DFT results

We ran r2SCAN on SmCdGa in No. 189 (remark: metallic, and in good metals electrons carry most of the heat) and found that its Pugh's ratio B/G is 1.45, its longitudinal acoustic velocity is 4.14 km/s, its speed of sound (transverse waves) is 2.48 km/s, its v_m is 2.75 km/s, its Θ_D is 288 K and its theoretical minimum κ_L is 0.63 W/(m·K).

We ran r2SCAN on Y3NiPd2In3 in P-62m and found that its Re(ε) at 633 nm is 3.6 and its imaginary permittivity ε″ at 633 nm is 17.